Calculated properties

Formula  Space group  Theory  Result
Ce3Ru4Sn13  Pm-3n  DFT (r2SCAN)  N(E_F) including spin-orbit coupling 0.48 per eV per atom
Mg3Cu2  No. 164  DFT (r2SCAN)  mean Bader basin volume V_Bader of Mg 7.7 Å3; mean Bader basin volume V_Bader of Cu 33.4 Å3